## tetragonal Nb4GaGe (space group P4/mcc, #124), (101) facet, 6.0 Å film
PBEsol results
density of electronic states g(E) within roughly 0.2 eV on either side of the Fermi level: 0.892 states/eV per atom

## tetragonal Ni6SbTe2 (space group I4mm, #107), (100) facet, 3.8 Å film
r2SCAN results
density of electronic states g(E) within roughly 0.2 eV on either side of the Fermi level: 1.234 states/eV per atom

## La6GaSn2 (space group P-62m), (10-10) surface, 14.1 Å film
PBEsol results
density of electronic states g(E) within roughly 0.2 eV on either side of the Fermi level: 1.299 states/eV per atom

## orthorhombic CoCuInBi (space group Pmc21, #26), (110) facet, 16.1 Å film
r2SCAN results
density of electronic states g(E) within roughly 0.2 eV on either side of the Fermi level: 0.454 states/eV per atom
degree of spin polarisation around EF: -26.36 %
maximum atom-resolved spin moment: 1.623 μB

## BaCo2N2, (101)-cut slab, about 8 Å thick (on the ordered crystal's own axes), with Fe for the outermost Co
BEEF-vdW results
remark: doubtful
density of electronic states g(E) within roughly 0.2 eV on either side of the Fermi level: 0.538 states/eV per atom
degree of spin polarisation around EF: -32.89 %
maximum atom-resolved spin moment: 1.376 μB

## Au2Ag2SnBi (space group I4mm)
r²SCAN+SOC results
density of electronic states g(E) within roughly 0.2 eV on either side of the Fermi level: 0.336 states/eV per atom

## hexagonal MgRh2 (space group P63/mmc, #194), (10-10) facet, 13.2 Å film
HSE06 results
density of electronic states g(E) within roughly 0.2 eV on either side of the Fermi level: 0.478 states/eV per atom

## CoAu2Zn5 (space group I4/mmm), (100) surface, 3.9 Å film
PBEsol results
density of electronic states g(E) within roughly 0.2 eV on either side of the Fermi level: 0.423 states/eV per atom

## monoclinic V5Se2S2 (space group C2/m, #12)
LDA results
density of electronic states g(E) within roughly 0.2 eV on either side of the Fermi level: 0.702 states/eV per atom

## monoclinic Si3C2Ge (space group Cm, #8), (010) facet, 9.3 Å film
r2SCAN results
density of electronic states g(E) within roughly 0.2 eV on either side of the Fermi level: 0.217 states/eV per atom

## orthorhombic RuIrCo3 (space group Imm2, #44), (010) facet, 5.3 Å film
vdW-DF-cx results
density of electronic states g(E) within roughly 0.2 eV on either side of the Fermi level: 1.988 states/eV per atom
degree of spin polarisation around EF: -30.39 %
maximum atom-resolved spin moment: 1.610 μB

## monoclinic CoNi2Se4 (space group C2/m, #12)
BEEF-vdW results
density of electronic states g(E) within roughly 0.2 eV on either side of the Fermi level: 0.625 states/eV per atom